Computed values

When SrNpBr₆ (C2/m) is calculated with r2SCAN+rVV10, the magnetic moment per atom is 0.38 μ_B/atom.
We ran r²SCAN on Sc₂V₄Si₃C₃ (C2/c) and found that its average volume of scandium atoms by Bader partitioning is 10.2 Å^3, its average volume of vanadium atoms by Bader partitioning is 9.1 Å^3, its average volume of silicon atoms by Bader partitioning is 18.8 Å^3 and its average volume of carbon atoms by Bader partitioning is 11.6 Å^3.
We ran r2SCAN+rVV10 on HfGeCl6 (P-31c) and found that its formation energy relative to the convex hull is 0.0 meV/atom, its cohesive energy per atom is 4.04 eV per atom, its mass per unit volume is 3.60 g/cm^3 and its formation energy with SOC is -1.714 eV per atom.
When ScTiIrGa (P4mm) is calculated with r²SCAN (remark: elastically unstable), the mass per unit volume is 8.88 g/cm^3.
We ran HSE06 on CdInF₅ (C2/c) and found that its calculated E_g^dir is 5.40 eV and its calculated energy gap including spin-orbit interaction is 5.40 eV.
When Gd₂HgO₄ (C2/m) is calculated with r²SCAN, the size of the spin moment per gadolinium atom with spin-orbit interaction included is 6.81 μB.
We ran r²SCAN on FrBi₄F₁₃ (I4̄) and found that its formation energy relative to the convex hull is 15 meV/atom, its mass per unit volume is 7.47 g/cm^3 and its formation energy with SOC is -2.520 eV per atom.
When TiPt₅As (P4/mmm) is calculated with r²SCAN, the magnitude of C_Q(As) is 15.1 MHz and the position of the highest-frequency peak in the arsenic NQR spectrum is 7.56 MHz.
When ErNi₁₀Si₂ (P4/nmm) is calculated with r²SCAN, the total magnetic moment μ_tot excluding 4f electrons is 0.75 μB per formula unit, the non-4f contribution to the magnetisation is 0.058 T and the percent spin polarization at the Fermi level excluding 4f moments is -27.
When FeIr₃ (Pmmn) is calculated with r²SCAN, the number of electrons in occupied 3d states per Fe atom is 6.5, the centre of gravity of the occupied Fe 3d states with respect to the Fermi energy is -3.36 eV, the number of electrons in occupied 5d states per Ir atom is 7.9 and the centre of gravity of the occupied Ir 5d states with respect to the Fermi energy is -3.74 eV.
When Cu₃AgZn₂ (C2/m) is calculated with r²SCAN, the number of electrons in occupied 3d states per Cu atom is 9.8, the centre of gravity of the occupied Cu 3d states with respect to the Fermi energy is -3.11 eV, the number of electrons in occupied 4d states per Ag atom is 9.8, the centre of gravity of the occupied Ag 4d states with respect to the Fermi energy is -5.53 eV, the number of electrons in occupied 3d states per Zn atom is 10 and the centre of gravity of the occupied Zn 3d states with respect to the Fermi energy is -7.76 eV.
When Mg₂Au₄ZnSn (R3̄m) is calculated with r²SCAN, the absorption cross section per unit volume of a small sphere in water from 400 to 700 nm is 9.4 μm²/μm³ and the absorption cross section per unit volume of a small sphere in water from 700 to 1350 nm is 2.4 μm²/μm³.